r2SCAN meta-GGA gives Sr2ZnS3 (Pnma) a field gradient Vzz (Zn) of -1.90 ×10²¹ V/m², a field gradient's asymmetry (Zn) of 0.06, a quadrupole coupling size (Zn) of 5.61 MHz and a highest NQR line (Zn) of 1.68 MHz.
r2SCAN+U predicts that Cs(UO2)2(C2O4)2(OH)·H2O (P21/m) has a field gradient Vzz (Cs) of 3.38 ×10²¹ V/m², a field gradient's asymmetry (Cs) of 0.38, a quadrupole coupling size (Cs) of 0.281 MHz, a highest NQR line (Cs) of 0.059 MHz, a field gradient Vzz (U) of 110 ×10²¹ V/m² and a field gradient's asymmetry (U) of 0.04.
r2SCAN meta-GGA gives K2Rh2GeO6 (C2/m) a field gradient Vzz (K) of -4.95 ×10²¹ V/m², a field gradient's asymmetry (K) of 0.24, a quadrupole coupling size (K) of 7.22 MHz, a highest NQR line (K) of 3.65 MHz, a field gradient Vzz (Rh) of -1.44 ×10²¹ V/m² and a field gradient's asymmetry (Rh) of 0.04.
r2SCAN+U gives Cu3Ni2RhO6 (C2/m) a field gradient Vzz (Ni) of 0.55 ×10²¹ V/m², a field gradient's asymmetry (Ni) of 0.14, a quadrupole coupling size (Ni) of 2.16 MHz, a highest NQR line (Ni) of 1.08 MHz, a field gradient Vzz (Rh) of -4.63 ×10²¹ V/m² and a field gradient's asymmetry (Rh) of 0.32.
r2SCAN+rVV10 gives KLiTe2 (Pnma) a field gradient Vzz (K) of 0.93 ×10²¹ V/m², a field gradient's asymmetry (K) of 0.09, a quadrupole coupling size (K) of 1.36 MHz, a highest NQR line (K) of 0.679 MHz, a field gradient Vzz (Li) of 0.038 ×10²¹ V/m² and a field gradient's asymmetry (Li) of 0.47.
r2SCAN+rVV10 gives NaAgSnI4 (Imma) a field gradient Vzz (Sn) of -3.08 ×10²¹ V/m² and a field gradient's asymmetry (Sn) of 0.35.
r2SCAN meta-GGA gives Gd3AlO (Pm-3m) a field gradient Vzz (Gd) of -10.7 ×10²¹ V/m², a field gradient's asymmetry (Gd) of 0.14, a quadrupole coupling size (Gd) of 329 MHz, a highest NQR line (Gd) of 165 MHz, a field gradient Vzz (Al) of 0.14 ×10²¹ V/m² and a field gradient's asymmetry (Al) of 0.00.
r2SCAN+U predicts that K2Fe2NpO6 (Cm) has a field gradient Vzz (K) of -4.60 ×10²¹ V/m², a field gradient's asymmetry (K) of 0.32, a quadrupole coupling size (K) of 6.71 MHz, a highest NQR line (K) of 3.42 MHz, a field gradient Vzz (Fe) of 14.0 ×10²¹ V/m² and a field gradient's asymmetry (Fe) of 0.43.